{"formula": "Y3Pt2Ga4", "sg": "C2/m, monoclinic", "xc": "DFT-r2SCAN", "interband ε2 (3 eV)": 11, "interband ε2 (5 eV)": 8.5}
{"formula": "Ca3AgAu2", "sg": "Cmmm, orthorhombic", "xc": "DFT-r2SCAN", "interband ε2 (0.5 eV)": 17, "interband ε2 (0.75 eV)": 4.7, "interband ε2 (1 eV)": 2.3, "interband ε2 (1.25 eV)": 2.4, "interband ε2 (1.5 eV)": 5.0, "interband ε2 (2 eV)": 7.3}
{"formula": "TiNbZn", "sg": "P4/nmm", "xc": "DFT-r2SCAN", "interband ε2 (3 eV)": 17, "interband ε2 (5 eV)": 10}
{"formula": "Y6Zn5Ga", "sg": "Cmmm, orthorhombic", "xc": "DFT-r2SCAN", "interband ε2 (3 eV)": 14, "interband ε2 (5 eV)": 5.0}
{"formula": "Mg4Zn", "sg": "I4/m", "xc": "DFT-r2SCAN", "interband ε2 (3 eV)": 2.8, "interband ε2 (5 eV)": 0.53}
{"formula": "AgZr4S8", "sg": "R-3m", "xc": "DFT-r2SCAN", "interband ε2 (0.5 eV)": 0.54, "interband ε2 (0.75 eV)": 0.15, "interband ε2 (1 eV)": 0.01, "interband ε2 (1.25 eV)": 0.06, "interband ε2 (1.5 eV)": 0.09, "interband ε2 (2 eV)": 1.9}
{"formula": "MgNi3N", "sg": "Pm-3m, cubic", "xc": "DFT-r2SCAN", "interband ε2 (0.5 eV)": 50, "interband ε2 (0.75 eV)": 18, "interband ε2 (1 eV)": 14, "interband ε2 (1.25 eV)": 11, "interband ε2 (1.5 eV)": 11, "interband ε2 (2 eV)": 11}
{"formula": "Ca3ScZr2As6", "sg": "C2/m, monoclinic", "xc": "DFT-r2SCAN", "interband ε2 (0.5 eV)": 17, "interband ε2 (0.75 eV)": 9.8, "interband ε2 (1 eV)": 8.2, "interband ε2 (1.25 eV)": 15, "interband ε2 (1.5 eV)": 14, "interband ε2 (2 eV)": 13}